Calculated properties

Compound, Symmetry, Case, Theory, Remark, Result
ZrVTe4, -, "Br substituting for Te (next to 1 V and 2 Zr) in a sheet, 1 in 24", hybrid DFT (HSE06), doubtful, M_tot per cell 10.48 Bohr magnetons
Ag2SbF8, "C2/m, #12", "(001) facet, 8.8 Å thick layer", hybrid DFT (HSE06), -, ionization potential (IP) 8.23 eV
AlTi2C MAX phase, -, "W replacing Ti (W_{Ti}), 1/16 substitution", DFT (r2SCAN), -, electronic density of states near the Fermi level (within about 0.4 eV) 0.374 states/eV per atom
triclinic CaGe2O5, -, "Nb replacing Ca (Nb_{Ca}), 25% Nb doping", DFT (r2SCAN), "doubtful: the moment doesn't fit the electron count, so bands are partly filled on this k-mesh", calculated largest spacing between adjacent energy levels near the Fermi level 2.306 eV; calculated occupied-unoccupied gap 0.000 eV
Zn2RuTi3, -, "thin (101)-oriented layer, ≈9-Å-thick layer, film plane {310} in the underlying cubic frame, outermost Ti exchanged for Hf", hybrid DFT (HSE06), doubtful, work function φ 3.74 eV
Zn4PdPt, -, "thin (100)-oriented layer, about 8 Å thick, orientation given in the ordered crystal's axes, with magnesium in place of the outermost zinc", DFT (PBEsol), -, mean NN distance 2.678 angstrom; geometric thickness (center to center of the outermost atoms) 6.889 angstrom; substituent–host nearest-neighbor distance in the film 2.699 angstrom
Ni5CoSi6, "Pmm2, #25", -, DFT (PBEsol), -, electronic density of states near the Fermi level (within about 0.4 eV) 0.287 states/eV per atom
Al5InAs3Sb3, "P3m1, #156", "neutral antisite Al on the Sb sublattice (Al_{Sb}) (site 3 of 3), 36-atom host supercell", hybrid DFT (HSE06), "doubtful: the moment doesn't fit the electron count, so bands are partly filled on this k-mesh", calculated occupied-unoccupied gap 0.000 eV; M_tot per cell 1 Bohr magnetons; largest local magnetic moment (spin contribution) 0.072 Bohr magnetons